Relaxed structures from a DFT study of these cases:
- an N vacancy with added H near the interface of SiO2 on the polar faces of Al0.25Ga0.75N
- an N vacancy near the interface of SiO2 on the polar faces of Al0.25Ga0.75N

They can include metastable forms and reference structures, such as a clean host or a free molecule. Learned potentials proposed many of the starting structures, and made any amorphous part.

A periodic cell (Al20Ga59H7N74O73Si33, charge +1, net moment 1 μB), relaxed in r2SCAN:
266
Lattice="11.4786 0 0 -0.4415 11.4701 0 0.8757 -0.6175 24.9292" pbc="T T T"
N 2.302 8.821 0.435
N 8.493 7.162 0.48
N 4.623 11.05 0.572
N 9.408 4.144 0.668
N 6.245 4.882 0.731
N 3.299 5.7 0.705
N 0.164 6.43 0.695
N 5.419 7.917 0.67
N 1.036 3.378 0.835
N 10.754 9.543 0.829
N 7.784 10.315 0.834
N 1.879 0.402 0.854
N 10.377 1.12 0.916
N 7.23 1.891 0.855
N 4.135 2.681 0.938
Ga 8.034 5.389 1.247
Ga 10.295 7.693 1.227
Ga 4.096 9.284 1.202
Ga 6.792 0.073 1.339
Ga 3.745 0.834 1.296
Ga 11.159 4.682 1.332
Ga 1.926 7.011 1.26
Ga 7.218 8.499 1.291
Al 1.053 10.047 1.262
Ga 9.019 2.38 1.395
Ga 2.788 3.959 1.414
Al 5.022 6.156 1.366
Al 9.492 10.839 1.419
Al 0.595 1.642 1.45
Ga 5.912 3.157 1.48
N 8.042 5.42 3.238
N 1.982 6.98 3.248
N 10.283 7.691 3.209
N 7.17 8.452 3.236
N 4.117 9.198 3.207
N 1.109 9.953 3.18
N 6.787 0.065 3.291
N 3.733 0.831 3.269
N 0.631 1.623 3.313
N 8.989 2.383 3.338
N 2.813 3.973 3.348
N 11.181 4.663 3.278
N 5.014 6.189 3.27
N 9.462 10.771 3.292
N 5.915 3.187 3.391
Ga 1.952 0.299 3.849
Al 5.437 7.956 3.847
Ga 10.332 1.097 3.923
Ga 7.219 1.863 3.937
Ga 4.13 2.634 3.925
Ga 1.043 3.411 3.945
Ga 9.405 4.186 3.919
Al 6.327 4.947 3.92
Al 3.272 5.716 3.908
Ga 0.176 6.45 3.871
Ga 8.521 7.191 3.884
Al 2.39 8.727 3.86
Ga 10.792 9.473 3.851
Ga 7.681 10.238 3.878
Ga 4.58 10.994 3.89
N 1.941 0.295 5.79
N 6.337 4.93 5.825
N 3.248 5.709 5.821
N 8.53 7.2 5.845
N 5.437 7.98 5.761
N 2.419 8.69 5.785
N 10.786 9.469 5.806
N 7.655 10.252 5.83
N 10.327 1.072 5.866
N 7.206 1.826 5.867
N 4.126 2.622 5.863
N 1.014 3.406 5.881
N 9.461 4.182 5.87
N 0.203 6.403 5.854
N 4.617 10.972 5.864
Al 6.82 0.057 6.381
Ga 3.693 0.819 6.422
Ga 8.99 2.37 6.439
Al 1.945 6.939 6.421
Ga 10.314 7.691 6.438
Al 4.156 9.201 6.401
Ga 1.078 9.985 6.426
Ga 9.442 10.735 6.438
Ga 0.636 1.581 6.457
Ga 5.897 3.142 6.496
Ga 2.799 3.909 6.48
Al 11.2 4.647 6.464
Ga 8.094 5.416 6.522
Ga 5.026 6.207 6.503
Ga 7.189 8.466 6.484
N 6.869 0.075 8.244
N 1.957 6.91 8.332
N 4.209 9.176 8.316
N 3.671 0.834 8.369
N 0.68 1.518 8.399
N 8.988 2.35 8.365
N 2.837 3.839 8.434
N 11.2 4.595 8.362
N 10.284 7.697 8.387
N 1.096 10.025 8.386
N 9.446 10.71 8.405
N 5.864 3.158 8.471
N 8.052 5.384 8.488
N 5.08 6.204 8.511
N 7.147 8.438 8.477
Ga 4.626 11.028 8.728
Ga 10.337 1.079 8.917
Ga 0.138 6.402 8.922
Ga 2.424 8.721 8.912
Ga 7.227 1.842 8.992
Al 4.122 2.566 9.025
Ga 3.298 5.617 9.034
Ga 10.816 9.458 9.008
Ga 7.649 10.235 8.987
Al 1.982 0.293 9.05
Ga 1.052 3.312 9.07
Ga 9.429 4.104 9.053
Al 6.329 4.893 9.139
Ga 8.525 7.184 9.103
Al 5.429 7.971 9.166
H 4.922 11.188 10.25
N 10.298 1.085 10.822
N 0.173 6.419 10.846
N 4.093 2.543 10.879
N 2.424 8.643 10.852
N 1.944 0.254 10.957
N 7.233 1.781 10.972
N 0.995 3.197 11.043
N 9.426 3.993 10.995
N 3.221 5.645 11.027
N 10.814 9.475 11.001
N 7.629 10.25 11.028
N 6.325 4.87 11.106
Al 1.902 6.897 11.146
N 8.537 7.18 11.055
N 5.353 8.048 11.19
Ga 9.467 10.779 11.3
Ga 6.633 0.019 11.428
Ga 11.221 4.598 11.524
Al 0.539 1.381 11.588
Al 8.997 2.224 11.593
Ga 5.829 3.018 11.575
Ga 1.157 9.954 11.565
Ga 2.771 3.793 11.679
Ga 8.165 5.336 11.674
Ga 10.348 7.667 11.701
Ga 7.227 8.454 11.749
Ga 4.981 6.154 11.805
Al 3.917 9.216 11.889
Ga 3.62 0.988 12.072
O 4.608 10.839 12.224
O 11.51 0.573 13.12
O 5.409 2.064 13.148
H 2.835 3.815 13.207
O 11.407 5.19 13.238
H 10.577 7.857 13.204
O 2.445 9.515 13.166
O 9.135 1.713 13.27
O 8.701 5.256 13.408
O 5.014 6.134 13.647
O 7.63 8.676 13.565
Si 10.214 0.824 14.084
Si 10.113 5.296 14.168
O 9.056 10.812 14.433
Si 5.35 2.413 14.72
Si 7.922 9.687 14.743
O 3.49 7.871 14.814
Si 2.872 9.348 14.75
O 6.415 3.638 14.865
Si 4.209 6.434 15.008
O 4.008 10.461 14.966
O 10.09 6.673 15.113
O 3.852 2.805 15.193
O 10.236 4.09 15.227
O 3.032 5.327 15.241
O 6.604 10.307 15.394
O 10.726 1.515 15.452
O 5.827 1.142 15.61
O 1.244 3.283 15.623
Si 2.762 3.83 15.813
O 7.746 5.772 15.903
O 1.716 9.491 15.851
Si 5.22 11.029 15.853
Si 11.16 3.002 15.958
Si 7.175 4.229 16.145
O 8.591 8.685 16.122
Si 8.907 6.876 16.151
O 5.104 6.585 16.389
O 8.247 3.159 16.689
O 10.872 9.875 16.754
Si 0.912 9.481 17.244
O 6.06 4.354 17.316
Si 9.398 9.697 17.347
O 2.998 3.889 17.393
O 4.864 10.655 17.371
O 10.732 3.106 17.536
O 8.472 11.002 17.567
O 9.343 6.732 17.681
Si 5.587 5.836 17.766
Si 9.175 3.14 18.025
O 0.927 8.03 17.985
O 1.483 10.617 18.261
O 6.886 6.465 18.55
Si 3.09 4.687 18.775
O 4.368 5.694 18.798
O 9.583 9.071 18.81
Si 5.313 -0.322 18.914
O 8.858 1.823 18.899
O 8.769 4.466 18.873
Si 8.437 6.053 18.874
Si 8.394 0.286 18.973
O 1.787 5.633 18.962
O 4.381 0.998 19.073
O 6.824 0.166 19.17
Si 1.356 7.153 19.309
Si 1.659 -0.314 19.79
O 3.293 3.505 19.845
O 4.418 9.861 19.805
O 2.041 1.234 20.037
O 2.623 7.9 19.965
Si 3.52 1.93 20.107
O 11.134 10.905 20.076
O 9.045 -0.475 20.248
Si 9.835 9.967 20.17
O 8.908 6.652 20.277
O 11.573 7.005 20.325
Si 3.257 9.184 20.725
O 2.085 10.301 20.847
Si 10.177 7.239 21.092
O 9.974 8.839 21.29
O 4.346 1.927 21.488
O 5.793 -0.241 22.066
O 3.646 8.69 22.224
Si 5.247 1.171 22.581
O 10.105 6.516 22.558
O 6.14 8.635 23.142
O 5.363 4.196 23.206
O 1.579 7.297 23.212
O 11.472 4.296 23.256
O 2.759 4.681 23.328
O 6.447 1.942 23.358
O 10.211 1.917 23.356
O 8.789 4.113 23.36
O 7.394 6.251 23.377
O 8.204 -0.567 23.547
O 1.549 0.861 23.471
O 4.667 6.61 23.522
Si 2.714 8.369 23.541
Ga 6.014 10.375 23.51
O 8.718 8.328 23.565
O 10.336 10.345 23.606
O 4.126 0.65 23.711
Ga 7.027 3.722 23.715
Ga 1.204 5.563 23.672
Si 8.947 6.741 23.679
O 2.006 9.847 23.672
Si 10.215 3.462 23.779
Si 4.208 5.067 23.831
Si 6.142 7.233 23.822
Ga 11.284 0.589 23.872
Si 2.717 -0.066 24.022
Si 8.863 9.855 23.994
H 1.943 2.748 24.739
H 11.576 9.012 24.736
H 8.07 1.244 24.758
H 5.102 2.108 24.854

A periodic cell (Al20Ga59H7N74O73Si33, charge +4), relaxed in r2SCAN:
266
Lattice="11.4786 0 0 -0.4415 11.4701 0 0.8757 -0.6175 24.9292" pbc="T T T"
N 8.466 7.189 0.488
N 2.268 8.84 0.466
N 4.59 11.073 0.599
N 9.371 4.165 0.71
N 3.266 5.723 0.744
N 0.131 6.453 0.731
N 5.393 7.938 0.702
N 6.211 4.904 0.771
N 7.75 10.329 0.847
N 1.854 0.424 0.885
N 7.192 1.91 0.893
N 1.004 3.401 0.869
N 10.723 9.573 0.856
N 10.339 1.141 0.953
N 4.105 2.704 0.98
Ga 10.259 7.721 1.228
Ga 4.065 9.307 1.209
Ga 6.759 0.088 1.348
Ga 3.718 0.856 1.313
Ga 11.124 4.705 1.343
Ga 8 5.421 1.251
Ga 1.893 7.034 1.272
Ga 7.189 8.521 1.3
Al 1.021 10.072 1.278
Ga 8.98 2.4 1.415
Ga 2.756 3.982 1.433
Al 4.989 6.182 1.388
Al 9.45 10.861 1.435
Al 0.561 1.664 1.465
Ga 5.882 3.18 1.512
N 10.236 7.729 3.231
N 4.077 9.233 3.248
N 1.063 9.986 3.215
N 6.739 0.094 3.326
N 3.697 0.862 3.315
N 0.59 1.653 3.346
N 11.14 4.693 3.306
N 8 5.461 3.264
N 4.976 6.225 3.309
N 1.943 7.011 3.283
N 7.127 8.494 3.267
N 9.405 10.801 3.324
N 8.936 2.413 3.38
N 5.876 3.213 3.442
N 2.778 4.001 3.384
Ga 1.914 0.331 3.854
Ga 10.284 1.126 3.923
Ga 4.089 2.665 3.944
Ga 1.005 3.446 3.944
Ga 9.358 4.224 3.914
Al 6.29 4.982 3.929
Al 3.233 5.748 3.914
Ga 0.129 6.488 3.857
Ga 8.473 7.234 3.889
Al 5.398 7.994 3.862
Al 2.348 8.761 3.868
Ga 10.739 9.508 3.853
Ga 7.625 10.276 3.905
Ga 4.54 11.023 3.912
Ga 7.17 1.88 3.967
N 1.901 0.338 5.823
N 5.394 8.029 5.807
N 2.366 8.731 5.817
N 10.718 9.522 5.833
N 10.273 1.111 5.892
N 7.146 1.845 5.936
N 4.082 2.659 5.922
N 0.977 3.452 5.907
N 9.409 4.232 5.885
N 6.294 4.97 5.856
N 3.208 5.743 5.853
N 0.145 6.453 5.862
N 8.467 7.262 5.874
N 7.579 10.316 5.897
N 4.56 11.011 5.944
Ga 3.646 0.859 6.436
Ga 0.584 1.624 6.421
Ga 8.939 2.423 6.42
Al 11.151 4.699 6.434
Al 1.886 6.974 6.391
Ga 10.256 7.738 6.426
Al 4.098 9.234 6.418
Ga 1.014 10.025 6.407
Ga 9.37 10.781 6.45
Al 6.741 0.094 6.47
Ga 5.859 3.19 6.503
Ga 2.757 3.95 6.478
Ga 8.051 5.478 6.513
Ga 4.989 6.253 6.492
Ga 7.143 8.531 6.52
N 11.161 4.651 8.349
N 1.894 6.934 8.314
N 6.71 0.113 8.438
N 0.624 1.573 8.386
N 8.931 2.418 8.357
N 10.221 7.752 8.391
N 4.13 9.205 8.378
N 1.017 10.072 8.388
N 3.618 0.883 8.46
N 5.826 3.219 8.516
N 2.803 3.886 8.521
N 8.009 5.466 8.501
N 5.041 6.261 8.54
N 9.343 10.777 8.46
N 7.097 8.541 8.565
Ga 4.483 11.027 8.768
Ga 10.276 1.143 8.863
Ga 0.074 6.462 8.895
Ga 2.316 8.734 8.866
Al 1.893 0.335 9
Ga 7.194 1.912 9.009
Al 4.118 2.616 9.017
Ga 0.974 3.359 8.992
Ga 9.387 4.187 8.998
Ga 3.256 5.713 8.981
Ga 10.725 9.511 8.985
Al 6.305 4.962 9.135
Ga 8.472 7.264 9.123
Ga 7.569 10.334 9.124
Al 5.393 8.018 9.184
N 10.289 1.197 10.765
N 11.575 6.481 10.82
N 2.279 8.617 10.801
N 1.878 0.303 10.922
N 7.341 2.008 10.948
N 4.113 2.593 10.975
N 9.467 4.145 10.95
N 10.755 9.534 10.977
N 0.988 3.236 11.086
N 6.326 4.94 11.115
N 3.188 5.708 11.086
N 8.472 7.299 11.09
O 4.272 10.849 11.079
Al 1.801 6.906 11.198
N 5.311 8.102 11.218
H 5.235 10.92 11.195
Ga 2.748 3.882 11.286
N 7.579 10.472 11.335
Ga 9.513 10.893 11.385
Al 0.483 1.416 11.534
Al 9.09 2.422 11.459
Ga 11.219 4.704 11.511
Ga 1.081 9.97 11.475
Ga 5.899 3.092 11.553
Ga 8.172 5.444 11.687
Ga 10.29 7.744 11.709
Al 3.789 9.142 11.721
Ga 3.482 0.953 11.82
Ga 5.006 6.208 11.829
Ga 7.181 8.567 11.852
Ga 7.348 0.649 12.271
O 11.313 0.423 12.969
O 8.917 1.463 13.142
O 5.853 1.647 13.105
O 2.607 9.55 13.083
O 11.574 5.256 13.214
H 10.565 7.914 13.21
H 3.311 0.833 13.327
O 8.866 5.231 13.353
O 5.124 6.031 13.631
O 7.498 8.576 13.678
Si 10.113 0.665 14.056
Si 10.266 5.295 14.146
O 8.993 10.69 14.427
Si 5.509 2.216 14.658
O 6.559 3.459 14.729
O 3.458 7.723 14.671
Si 3.001 9.26 14.676
O 4.254 10.276 14.804
O 3.973 2.729 14.85
Si 4.232 6.321 14.946
Si 7.907 9.538 14.863
O 3.07 5.164 15.026
O 10.39 4.013 15.107
O 10.201 6.623 15.119
O 10.702 1.462 15.295
O 1.357 3.068 15.491
O 6.69 10.233 15.611
O 5.839 1.019 15.676
Si 2.87 3.677 15.655
O 7.824 5.679 15.793
O 1.893 9.486 15.805
Si 11.253 2.901 15.871
Si 5.243 10.892 15.926
Si 7.266 4.132 16.03
Si 8.982 6.765 16.135
O 8.665 8.56 16.12
O 5.086 6.479 16.335
O 8.354 3.084 16.578
O 10.993 9.714 16.636
O 6.101 4.241 17.14
O 3.15 3.773 17.217
Si 1.038 9.398 17.19
Si 9.553 9.582 17.315
O 10.808 2.969 17.434
O 4.658 10.527 17.358
O 8.65 10.901 17.488
Si 5.638 5.7 17.687
O 9.41 6.588 17.652
Si 9.244 3.015 17.949
O 1.067 7.951 17.93
O 1.512 10.565 18.208
O 6.95 6.301 18.46
Si 3.136 4.554 18.643
O 4.438 5.526 18.725
O 8.878 1.692 18.786
O 8.842 4.326 18.814
O 1.842 5.52 18.792
Si 8.499 5.912 18.845
O 9.723 8.953 18.765
Si 5.317 -0.463 18.915
O 6.878 -0.064 18.938
Si 8.453 0.141 18.872
O 4.477 0.899 19.137
Si 1.426 7.025 19.254
O 3.27 3.37 19.702
Si 1.679 -0.418 19.758
O 4.446 9.738 19.831
O 2.697 7.716 19.968
O 11.143 10.864 20.022
O 2.1 1.105 20.052
Si 3.555 1.839 20.108
Si 9.89 9.871 20.134
O 8.962 6.535 20.236
O 8.612 10.85 20.167
O 11.622 6.874 20.258
Si 3.263 9.042 20.719
O 2.049 10.113 20.778
Si 10.232 7.139 21.055
O 10.048 8.743 21.248
O 4.34 1.965 21.504
O 5.761 -0.214 22.072
O 3.623 8.631 22.245
O 10.097 6.482 22.55
Si 5.229 1.201 22.606
O 6.12 8.657 23.18
O 5.328 4.192 23.251
O 11.457 4.29 23.308
O 1.517 7.327 23.26
O 10.159 1.928 23.406
O 6.435 1.953 23.395
O 8.763 4.144 23.407
O 2.729 4.708 23.362
O 7.375 6.273 23.396
O 1.521 0.889 23.52
O 8.73 8.343 23.547
Ga 5.991 10.401 23.511
O 8.179 -0.548 23.57
O 4.653 6.618 23.561
Si 2.677 8.38 23.561
O 10.315 10.364 23.623
O 4.106 0.687 23.739
Ga 7 3.736 23.739
Ga 1.17 5.582 23.695
Si 8.937 6.753 23.666
O 2.013 9.877 23.681
Si 10.184 3.475 23.814
Si 6.124 7.248 23.845
Ga 11.252 0.608 23.891
Si 4.18 5.082 23.861
Si 2.7 -0.038 24.046
Si 8.84 9.867 23.998
H 8.029 1.271 24.795
H 1.911 2.771 24.772
H 11.54 9.048 24.762
H 5.076 2.131 24.894

A periodic cell (Al20Ga59H7N74O73Si33, charge +4), relaxed in r2SCAN:
266
Lattice="11.4786 0 0 -0.4415 11.4701 0 0.8757 -0.6175 24.9292" pbc="T T T"
N 8.478 7.153 0.476
N 2.285 8.804 0.452
N 4.601 11.038 0.593
N 9.387 4.128 0.695
N 3.28 5.684 0.727
N 0.148 6.415 0.712
N 5.403 7.899 0.69
N 6.225 4.862 0.76
N 10.737 9.532 0.846
N 7.757 10.292 0.849
N 1.867 0.388 0.874
N 7.206 1.871 0.888
N 1.019 3.362 0.858
N 10.353 1.107 0.951
N 4.118 2.662 0.974
Ga 8.015 5.381 1.236
Ga 10.275 7.679 1.213
Ga 4.077 9.269 1.198
Ga 6.769 0.05 1.346
Ga 3.728 0.815 1.309
Ga 11.14 4.667 1.33
Ga 1.908 6.997 1.258
Ga 7.2 8.48 1.29
Al 1.036 10.033 1.261
Ga 8.993 2.364 1.407
Ga 2.77 3.943 1.421
Al 5.002 6.14 1.374
Al 9.464 10.822 1.422
Al 0.577 1.625 1.458
Ga 5.895 3.14 1.504
N 8.017 5.408 3.248
N 10.257 7.676 3.214
N 4.091 9.186 3.236
N 1.083 9.939 3.201
N 6.754 0.045 3.325
N 3.71 0.813 3.31
N 0.608 1.605 3.337
N 11.156 4.644 3.294
N 4.989 6.173 3.294
N 1.958 6.963 3.271
N 7.143 8.442 3.26
N 9.423 10.75 3.314
N 8.95 2.363 3.373
N 5.89 3.162 3.437
N 2.791 3.952 3.375
Ga 1.928 0.281 3.85
Al 5.409 7.943 3.845
Ga 10.762 9.454 3.835
Ga 10.303 1.078 3.907
Ga 4.1 2.615 3.934
Ga 1.017 3.397 3.94
Ga 9.375 4.173 3.904
Al 6.306 4.933 3.914
Al 3.246 5.699 3.904
Ga 0.147 6.436 3.85
Ga 8.497 7.177 3.87
Al 2.364 8.711 3.859
Ga 7.644 10.225 3.893
Ga 4.554 10.973 3.903
Ga 7.186 1.829 3.963
N 1.916 0.282 5.823
N 6.312 4.916 5.841
N 3.219 5.686 5.844
N 8.5 7.187 5.85
N 5.403 7.968 5.784
N 2.386 8.673 5.811
N 10.749 9.454 5.812
N 10.295 1.054 5.873
N 7.163 1.784 5.941
N 4.091 2.6 5.914
N 0.987 3.392 5.905
N 9.426 4.165 5.875
N 0.165 6.389 5.859
N 7.601 10.25 5.894
N 4.577 10.952 5.937
Ga 3.663 0.797 6.434
Ga 0.596 1.565 6.428
Ga 8.967 2.357 6.412
Al 11.162 4.638 6.438
Al 1.902 6.918 6.392
Ga 10.281 7.676 6.42
Al 4.117 9.177 6.411
Ga 1.037 9.966 6.405
Ga 9.411 10.72 6.415
Al 6.756 0.027 6.458
Ga 5.868 3.138 6.476
Ga 2.765 3.894 6.47
Ga 8.073 5.408 6.503
Ga 5 6.194 6.475
Ga 7.162 8.44 6.47
N 1.91 6.878 8.321
N 0.628 1.508 8.399
N 8.959 2.337 8.357
N 11.158 4.584 8.357
N 10.25 7.684 8.391
N 4.157 9.144 8.376
N 1.05 10.012 8.387
N 9.408 10.698 8.406
N 6.744 0.027 8.457
N 3.638 0.817 8.459
N 5.831 3.164 8.493
N 2.804 3.825 8.506
N 8.029 5.376 8.49
N 5.049 6.194 8.518
N 7.118 8.404 8.483
Ga 4.498 10.96 8.798
Ga 10.288 1.057 8.897
Ga 7.208 1.877 8.939
Ga 0.094 6.387 8.908
Ga 2.344 8.677 8.878
Al 1.907 0.277 9.013
Al 4.12 2.56 8.999
Ga 0.975 3.299 8.999
Ga 9.394 4.097 9.034
Ga 3.269 5.646 8.974
Ga 10.772 9.44 8.989
Ga 7.653 10.166 8.97
Al 6.314 4.907 9.116
Ga 8.503 7.166 9.106
Al 5.418 7.942 9.161
N 10.267 1.075 10.813
N 0.13 6.395 10.837
N 2.346 8.59 10.82
N 1.894 0.261 10.934
N 7.232 1.823 10.939
N 4.105 2.545 10.944
N 9.414 3.989 10.985
N 10.796 9.472 11
N 7.651 10.205 11.036
N 0.975 3.193 11.072
N 6.321 4.886 11.094
N 3.203 5.645 11.073
N 8.517 7.181 11.076
O 4.507 10.906 11.122
Ga 6.767 0.035 11.202
Al 1.839 6.868 11.178
N 5.343 8.036 11.194
Ga 2.735 3.824 11.27
Ga 9.471 10.771 11.332
Ga 5.866 3.068 11.505
Ga 11.174 4.613 11.54
Ga 1.128 9.93 11.518
Al 0.484 1.385 11.576
Al 9.008 2.239 11.577
Ga 8.171 5.343 11.688
Ga 10.328 7.663 11.711
Al 3.891 9.203 11.687
Ga 3.525 0.868 11.778
Ga 4.996 6.164 11.832
Ga 7.218 8.435 11.806
O 2.651 9.646 13.048
O 11.484 0.67 13.121
O 11.426 5.183 13.245
H 10.595 7.861 13.206
H 3.534 0.855 13.299
O 9.028 1.693 13.261
O 5.88 2.063 13.268
H 6.846 1.935 13.409
O 8.726 5.221 13.406
O 5.069 6.028 13.644
O 7.539 8.729 13.616
Si 10.179 0.856 14.088
Si 10.131 5.309 14.19
O 9.101 10.803 14.348
O 3.55 7.861 14.64
Si 3.022 9.374 14.659
Si 7.956 9.72 14.784
O 4.243 10.419 14.813
Si 5.35 2.486 14.86
O 3.801 2.899 14.9
O 6.382 3.709 14.982
Si 4.214 6.416 14.963
O 2.965 5.354 15.083
O 10.098 6.706 15.085
O 10.262 4.126 15.26
O 10.677 1.552 15.446
O 6.735 10.487 15.477
O 1.247 3.272 15.633
O 5.715 1.191 15.723
Si 2.743 3.882 15.735
O 1.888 9.543 15.779
O 7.768 5.821 15.899
Si 5.266 11.039 15.898
Si 11.153 3.015 15.995
O 8.648 8.726 16.108
Si 7.217 4.296 16.231
Si 8.941 6.917 16.158
O 5.057 6.548 16.365
O 8.277 3.185 16.697
O 10.993 9.83 16.656
Si 1.037 9.466 17.175
O 3.172 3.952 17.263
Si 9.543 9.728 17.328
O 4.783 10.595 17.346
O 6.121 4.407 17.405
O 9.1 -0.411 17.537
O 10.739 3.105 17.567
O 9.382 6.754 17.677
Si 5.6 5.893 17.789
O 1.042 8.004 17.893
Si 9.177 3.159 18.064
O 1.558 10.6 18.212
O 6.91 6.561 18.515
Si 3.146 4.686 18.712
O 4.383 5.741 18.811
O 9.711 9.085 18.777
Si 5.358 -0.401 18.914
Si 8.471 0.268 18.945
O 8.827 1.839 18.914
O 8.761 4.509 18.867
O 1.812 5.593 18.865
Si 8.451 6.105 18.876
O 6.907 0.011 19.03
O 4.497 0.957 19.102
Si 1.389 7.118 19.248
Si 1.727 -0.328 19.746
O 3.362 3.467 19.723
O 4.468 9.785 19.802
O 2.118 1.217 19.978
O 2.637 7.851 19.952
O 11.199 10.932 20.033
Si 3.591 1.91 20.081
O 9.111 -0.487 20.225
O 11.583 6.972 20.242
Si 9.921 9.975 20.156
O 8.916 6.707 20.273
Si 3.279 9.132 20.714
O 2.131 10.274 20.807
Si 10.222 7.243 21.074
O 10.071 8.849 21.277
O 4.355 1.957 21.495
O 5.774 -0.234 22.063
O 3.638 8.653 22.223
O 10.116 6.512 22.539
Si 5.234 1.179 22.593
O 5.351 4.18 23.228
O 1.556 7.287 23.23
O 6.119 8.631 23.177
O 11.459 4.275 23.286
O 2.744 4.665 23.347
O 6.437 1.927 23.393
O 10.173 1.9 23.391
O 8.777 4.123 23.395
O 7.383 6.245 23.381
O 1.528 0.854 23.51
O 4.652 6.595 23.545
O 8.716 8.319 23.548
Si 2.703 8.352 23.54
Ga 5.998 10.377 23.503
O 8.186 -0.572 23.572
O 10.322 10.333 23.648
O 4.11 0.655 23.721
Ga 7.015 3.707 23.727
Ga 1.189 5.549 23.675
Si 8.943 6.729 23.656
O 2.011 9.838 23.683
Si 10.197 3.447 23.798
Si 4.193 5.052 23.843
Si 6.129 7.218 23.832
Ga 11.261 0.58 23.89
Si 2.708 -0.073 24.033
Si 8.842 9.84 24.002
H 8.041 1.23 24.79
H 1.927 2.729 24.76
H 11.555 9.01 24.753
H 5.095 2.085 24.888
